Computed values

* monoclinic hafnium oxide (P21/c), Na incorporated on the Hf sublattice (NaHf), net spin 1 μB at charge -2 and 0 μB at charge -3: DD-r²SCAN (remark: one charge is never the lowest (negative U); the carrier changes its orbital on the way; such barriers missed their lab check, and real ones can be far lower) classical barrier to electron trapping by the defect in charge state -2, from configuration-coordinate curves 1.27 eV, Marcus barrier for electron capture in charge state -2 1.76 eV
* 4H-SiC (P63mc), Mo on Si's site, on the quasi-cubic site of Si, net spin 0 μB at charge +2 and 1 μB at charge +1: HSE06 hybrid DFT (remark: such barriers missed their lab check, and real ones can be far lower) classical hole-capture energy barrier from the crossing of the configuration-coordinate curves, initial charge +1 0.04 eV, Marcus activation energy for hole capture by the defect in charge state +1 0.03 eV
* beta-silicon nitride, Ge incorporated on the Si sublattice (GeSi), net spin 0 μB at charge 0 and 1 μB at charge -1: HISS (remark: one charge is never the lowest (negative U); the carrier changes its orbital on the way; from an extrapolated curve; such barriers missed their lab check, and real ones can be far lower) classical barrier to electron trapping by the defect in charge state 0, from configuration-coordinate curves 0.29 eV, Marcus barrier for electron capture in charge state 0 0.30 eV
* wurtzite GaN (P63mc), Na on Ga's site, net spin 1 μB at charge -1 and 0 μB at charge -2: HSE06 hybrid DFT (remark: from an extrapolated curve; such barriers missed their lab check, and real ones can be far lower) classical hole-capture energy barrier from the crossing of the configuration-coordinate curves, initial charge -2 0.45 eV